Calculated properties

| Compound | Space group | Method | Formation enthalpy [eV atom⁻¹] |
|---|---|---|---|
| BeHg2PbS4 | P-42m | optB86b-vdW | -0.4 |